Calculated properties

According to PET-OMAD-S+D3(BJ) (machine-learned potential), monoclinic ordered HfSnSe1.5S2.5 (Cm) has a shear modulus (Hill average) of 25.69 GPa, a Young's modulus (Hill average) of 64.48 GPa, a highest zone-centre vibration of the computed cell of 322.6 cm⁻¹ and a Poisson's ratio (Hill average) of 0.255. According to MACE-MPA-0 (machine-learned potential), monoclinic Ir2PtAl4 (C2/m) has a shear modulus (Hill average) of 39.61 GPa, a Young's modulus (Hill average) of 104.0 GPa and a highest zone-centre vibration of the computed cell of 355.3 cm⁻¹. At the MACE-MPA-0 (machine-learned potential) level, monoclinic RuIr3O8 (C2/m) shows a shear modulus (Hill average) of 83.75 GPa, a Young's modulus (Hill average) of 226.4 GPa and a Poisson's ratio (Hill average) of 0.352. According to Stillinger-Weber (force field), orthorhombic ordered CdS0.5Te0.5 (Pmn2_1) has a shear modulus (Hill average) of 27.40 GPa, a Young's modulus (Hill average) of 69.49 GPa, a Poisson's ratio (Hill average) of 0.268, a longitudinal speed of sound in a polycrystal of 3.971 km/s, a transverse speed of sound in a polycrystal of 2.234 km/s and an elastic Debye temperature of 240.7 K. According to DFT (PBEsol), rhombohedral PbCdTe2 (R-3m) has a shear modulus (Hill average) of 18.90 GPa, a Young's modulus (Hill average) of 50.40 GPa, an elastic constant C11 of 73.76 GPa, an elastic constant C12 of 38.88 GPa, an elastic constant C13 of 39.60 GPa and an elastic constant C33 of 69.69 GPa. According to SevenNet-l3i5 (machine-learned potential), Sn2PbSi5 (Pm) has a shear modulus (Hill average) of 25.44 GPa, a Young's modulus (Hill average) of 65.83 GPa, a highest zone-centre vibration of the computed cell of 410.1 cm⁻¹ and an energy of mixing from SnSi3 and SnPb3 in the R3m structure of 104.3 meV/atom. At the GFN1-xTB (tight binding) level, tetragonal CoNiSi4 (P4/mmm) shows a shear modulus (Hill average) of 30.90 GPa, a Young's modulus (Hill average) of 85.71 GPa and an energy of mixing from NiSi2 and CoSi2 in the Fm-3m structure of -9.238 meV/atom. According to MACE-MPA-0 (machine-learned potential), Ge3Si3N8 (Cc) has a shear modulus (Hill average) of 100.8 GPa, a Young's modulus (Hill average) of 255.6 GPa, a Poisson's ratio (Hill average) of 0.268 and a Vickers hardness (empirical estimate) of 15.22 GPa. According to DFT (PBEsol), trigonal YScInN3 (P3m1) has a shear modulus (Hill average) of 105.5 GPa, a Young's modulus (Hill average) of 265.8 GPa, an elastic constant C11 of 353.4 GPa, an elastic constant C12 of 112.2 GPa and an elastic constant C13 of 97.48 GPa. According to PET-OMat-S+D3(BJ) (machine-learned potential), triclinic In2Ga2ScAlN6 (P1) has a shear modulus (Hill average) of 72.14 GPa, a Young's modulus (Hill average) of 187.2 GPa, a highest zone-centre vibration of the computed cell of 671.3 cm⁻¹, an energy of mixing from InGaAlN3 and InGaScN3 in the P21 structure of 13.56 meV/atom, a Poisson's ratio (Hill average) of 0.298 and a longitudinal speed of sound in a polycrystal of 6.701 km/s. At the PET-OMat-S (machine-learned potential) level, orthorhombic HfTaNbC3 (Imm2) shows a shear modulus (Hill average) of 180.5 GPa, a Young's modulus (Hill average) of 444.5 GPa, a Poisson's ratio (Hill average) of 0.232, a longitudinal speed of sound in a polycrystal of 6.682 km/s, a transverse speed of sound in a polycrystal of 3.949 km/s and an elastic Debye temperature of 574.0 K. According to Stillinger-Weber (force field), triclinic Zn4Hg5S3Te6 (P1) has a shear modulus (Hill average) of 20.69 GPa, a Young's modulus (Hill average) of 55.52 GPa, a highest zone-centre vibration of the computed cell of 393.2 cm⁻¹, an energy of mixing from Hg3STe2 and Zn3STe2 in the P3m1 structure of 6.283 meV/atom, a Poisson's ratio (Hill average) of 0.342 and a longitudinal speed of sound in a polycrystal of 3.516 km/s. According to PET-OMat-S (machine-learned potential), InGaAl2Se5S (Pm) has a shear modulus (Hill average) of 11.51 GPa, a Young's modulus (Hill average) of 29.67 GPa, a highest zone-centre vibration of the computed cell of 410.6 cm⁻¹, an energy of mixing from InGaAl2Se6 and InGaAl2S6 in the Pm structure of 13.66 meV/atom, a Poisson's ratio (Hill average) of 0.288 and a longitudinal speed of sound in a polycrystal of 3.088 km/s. At the SevenNet-l3i5 (machine-learned potential) level, orthorhombic Ni4Pt2Si3 (Amm2) shows a shear modulus (Hill average) of 38.35 GPa, a Young's modulus (Hill average) of 107.0 GPa, a highest zone-centre vibration of the computed cell of 424.9 cm⁻¹, a Poisson's ratio (Hill average) of 0.396, a longitudinal speed of sound in a polycrystal of 4.681 km/s and a transverse speed of sound in a polycrystal of 1.944 km/s. According to r2SCAN meta-GGA, zinc-blende Si0.5Ge0.5 (F-43m) has a shear modulus (Hill average) of 63.73 GPa, a Young's modulus (Hill average) of 153.4 GPa, an elastic constant C11 of 150.3 GPa, an elastic constant C12 of 54.15 GPa, an elastic constant C44 of 76.97 GPa and a Poisson's ratio (Hill average) of 0.203. At the DFT (PBEsol) level, trigonal Pb3S2Se (P-3m1) shows a shear modulus (Hill average) of 32.13 GPa, a Young's modulus (Hill average) of 81.40 GPa, an elastic constant C11 of 99.06 GPa, an elastic constant C12 of 30.35 GPa, an elastic constant C13 of 45.31 GPa and an elastic constant C33 of 83.30 GPa. At the EAM (force field) level, trigonal CoPtNi (P3m1) shows a shear modulus (Hill average) of 57.78 GPa, a Young's modulus (Hill average) of 157.2 GPa, an elastic constant C11 of 288.2 GPa, an elastic constant C12 of 155.9 GPa, an elastic constant C13 of 129.4 GPa and an elastic constant C33 of 280.6 GPa. According to PET-OMat-S (machine-learned potential), L12 PdCu3 (Pm-3m) has a shear modulus (Hill average) of 55.90 GPa, a Young's modulus (Hill average) of 149.7 GPa, an elastic constant C11 of 195.2 GPa, an elastic constant C12 of 134.4 GPa and an elastic constant C44 of 84.02 GPa. At the PET-OMat-S+D3(BJ) (machine-learned potential) level, Mg2Cd2HgTe5 (C2) shows a shear modulus (Hill average) of 10.65 GPa, a Young's modulus (Hill average) of 29.21 GPa, a Poisson's ratio (Hill average) of 0.371, a longitudinal speed of sound in a polycrystal of 3.099 km/s, a transverse speed of sound in a polycrystal of 1.401 km/s and an elastic Debye temperature of 145.1 K. At the SevenNet-0 (machine-learned potential) level, orthorhombic PdAuSn8 (C222) shows a shear modulus (Hill average) of 7.83 GPa and a Young's modulus (Hill average) of 22.32 GPa. According to MACE-MPA-0 (machine-learned potential), rhombohedral TaNb2N3 (R32) has a shear modulus (Hill average) of 175.6 GPa, a Young's modulus (Hill average) of 460.4 GPa and an energy of mixing from TaN and NbN in the P-6m2 structure of 2.989 meV/atom. At the SevenNet-0 (machine-learned potential) level, rhombohedral ordered Na0.5Li0.5Ta0.5Nb0.5O3 (R3) shows a shear modulus (Hill average) of 49.98 GPa, a Young's modulus (Hill average) of 128.0 GPa, an elastic constant C11 of 167.9 GPa, an elastic constant C12 of 50.62 GPa, an elastic constant C13 of 62.40 GPa and an elastic constant C33 of 191.8 GPa. According to PET-MAD-S 1.6 (machine-learned potential), trigonal Nb6CN2 (P312) has a shear modulus (Hill average) of 81.73 GPa, a Young's modulus (Hill average) of 217.8 GPa, a highest zone-centre vibration of the computed cell of 577.2 cm⁻¹, an energy of mixing from Nb2N and Nb2C in the P-31m structure of -16.41 meV/atom, a Poisson's ratio (Hill average) of 0.332 and a longitudinal speed of sound in a polycrystal of 6.362 km/s. According to PET-OMat-S (machine-learned potential), monoclinic RuNiSi2 (P2_1) has a shear modulus (Hill average) of 92.94 GPa, a Young's modulus (Hill average) of 243.2 GPa and a Poisson's ratio (Hill average) of 0.308. According to DFT (PBE), orthorhombic ordered In0.25Ga0.75Sb (Pmm2) (remark: doubtful) has a shear modulus (Hill average) of 23.49 GPa, a Young's modulus (Hill average) of 59.51 GPa, a Poisson's ratio (Hill average) of 0.267, a Vickers hardness (empirical estimate) of 3.548 GPa, a longitudinal speed of sound in a polycrystal of 3.721 km/s and a transverse speed of sound in a polycrystal of 2.099 km/s. At the PET-MAD-S 1.6 (machine-learned potential) level, VSiC2 (P3m1) shows a shear modulus (Hill average) of 106.8 GPa, a Young's modulus (Hill average) of 274.2 GPa, an elastic constant C11 of 377.3 GPa, an elastic constant C12 of 111.5 GPa, an elastic constant C13 of 134.0 GPa and an elastic constant C33 of 394.7 GPa. According to GFN1-xTB (tight binding), trigonal Sn5SiGe6 (P31m) has a shear modulus (Hill average) of 25.67 GPa, a Young's modulus (Hill average) of 68.38 GPa, a highest zone-centre vibration of the computed cell of 343.9 cm⁻¹, an energy of mixing from SiGe and SnGe in the P63mc structure of -24.30 meV/atom, a Poisson's ratio (Hill average) of 0.332 and a Vickers hardness (empirical estimate) of 3.877 GPa. At the MACE-MPA-0+D3(BJ) (machine-learned potential) level, trigonal ordered Mg1.5Zn0.5GeO4 (P-3m1) shows a shear modulus (Hill average) of 46.69 GPa, a Young's modulus (Hill average) of 123.6 GPa, an elastic constant C11 of 160.5 GPa, an elastic constant C12 of 92.81 GPa, an elastic constant C13 of 62.84 GPa and an elastic constant C33 of 321.3 GPa. According to MACE-MPA-0 (machine-learned potential), monoclinic PtIr3Ge2Si2 (Pm) has a shear modulus (Hill average) of 80.46 GPa, a Young's modulus (Hill average) of 212.3 GPa, a highest zone-centre vibration of the computed cell of 376.2 cm⁻¹, a Poisson's ratio (Hill average) of 0.319, a longitudinal speed of sound in a polycrystal of 4.801 km/s and a transverse speed of sound in a polycrystal of 2.474 km/s. At the GFN1-xTB (tight binding) level, hexagonal ordered Sn0.5Ge0.5 (P6_3mc) shows a shear modulus (Hill average) of 24.03 GPa, a Young's modulus (Hill average) of 64.18 GPa, an elastic constant C11 of 98.39 GPa, an elastic constant C12 of 48.70 GPa, an elastic constant C13 of 44.62 GPa and an elastic constant C33 of 112.4 GPa. At the PET-OMat-S (machine-learned potential) level, hexagonal ordered FeSe0.5Te0.5 (P-6m2) shows a shear modulus (Hill average) of 16.45 GPa, a Young's modulus (Hill average) of 45.22 GPa, an elastic constant C11 of 110.8 GPa, an elastic constant C12 of 76.02 GPa, an elastic constant C13 of 39.93 GPa and an elastic constant C33 of 60.04 GPa. At the PET-OMat-S (machine-learned potential) level, tetragonal Li2MgBi (P4/mmm) shows a shear modulus (Hill average) of 23.73 GPa, a Young's modulus (Hill average) of 56.72 GPa, an elastic constant C11 of 69.09 GPa, an elastic constant C12 of 18.33 GPa, an elastic constant C13 of 12.30 GPa and an elastic constant C33 of 56.97 GPa.